Simulation summary

* Ga2Al2B2Sb5P [#5]: LDA GaAlBP3–GaAlBSb3 mixing energy (Imm2 endmembers as reference) 48.99 meV per atom